Calculated properties

| Compound | Symmetry | Case | Method | Remark | Result | experiment |
|---|---|---|---|---|---|---|
| NbMo | Imma | - | PET-MAD-S 1.6 (machine-learned potential) | - | shear modulus (VRH average) 59.41 GPa; VRH-averaged elastic modulus E 157.6 GPa; νH 0.326; longitudinal sound velocity vl (polycrystalline) 4.986 km s⁻¹; polycrystalline shear wave velocity 2.533 km s⁻¹; elastic Debye temperature θD 329.1 K | Nb0.5Mo0.5 (alloy, bcc, Im-3m): Debye temperature 380 K (calorimetric) |
| CoNiSn2 | Pmm2 | ε_[100] = +1.2%, uniaxial | LDA | - | magnetic moment per atom 0.1 Bohr magnetons per atom | - |
| Zr2CN | P4/mmm | +3% [001] uniaxial strain, lateral dimensions fixed | PBE | - | density of states N(E) averaged over approximately EF ± 0.2 eV 0.261 states/eV per atom; average Fermi velocity 7.876 10⁵ m/s; E_strain 15.79 meV per atom; uniaxial stress σ (positive in tension) 12.73 GPa | - |
| TiVSi2 | Pmmm | - | PET-MAD-S 1.6 (machine-learned potential) | - | volume 14 A^3/atom | - |
| Ag5LiF6 | P-3m1 | using the Na5LiF6 cell parameters | PBE | - | average nearest-neighbor distance ⟨dNN⟩ 2.288 Å; mean bond length between the Ag site and its 6 nearest neighbours 2.367 Å | - |
| MnNiF4 | Cmmm | -2.4% uniaxial strain along [100] | r²SCAN | - | max. atomic spin moment ms 4.570 μB | - |
| PbHgSe2 | P-6m2 | - | rev-vdW-DF2 | - | density of states N(E) averaged over approximately EF ± 0.2 eV 0.182 states/eV per atom | - |
| Bi2VAsO8 | I-4 | (110)-plane biaxial strain: +0.8% | PBE | - | cell parameter along the c axis 11.90 Å; volumetric mass density 7.023 g cm⁻³; average nearest-neighbor distance ⟨dNN⟩ 1.854 Å; shortest V nearest-neighbour distance 1.740 Å; longest V bond length in the first coordination shell 1.752 Å; strain component in the direction normal to (110) -0.717 % | - |
| Sc4C3N | Pm-3m | - | MACE-MPA-0 (machine-learned potential) | - | volume 13 A^3/atom | - |
| barium iron niobate | P4/mmm | (110)-plane biaxial strain: +0.8% | LAK | - | magnetic moment per atom 0.5 Bohr magnetons per atom | - |
| CsBaSb4 | Pm | (100)-plane biaxial strain: -0.5% | PBE | - | density of states N(E) averaged over approximately EF ± 0.2 eV 0.293 states/eV per atom; E_strain 0.200 meV per atom; average in-plane stress (tensile positive) -0.165 GPa | - |
| ordered In0.5Al0.5Bi | R3m | - | PBE | doubtful | density of states N(E) averaged over approximately EF ± 0.2 eV 0.044 states/eV per atom | - |
| ordered Cd0.5Hg0.5Te | Cm | - | MACE-MPA-0+D3(BJ) (machine-learned potential) | - | volume 35 A^3/atom | - |
| Ge2V2Te5 | P-3m1 | +3% shear deformation between [1-100] and [11-20] | rVV10 | - | density of states N(E) averaged over approximately EF ± 0.2 eV 0.828 states/eV per atom; spin polarization P close to the Fermi level 94.72 %; max. atomic spin moment ms 2.024 μB; E_strain 1.909 meV per atom; shear stress component 0.720 GPa | - |
| Na2La2Sb2O | Imm2 | - | PBE | - | formation energy -1.4 eV per atom | - |
| rock-salt copper(I) iodide | - | - | LDA | doubtful: it includes the strain energy of another functional's geometry | ΔE relative to the WZ phase 191.7 meV per atom | - |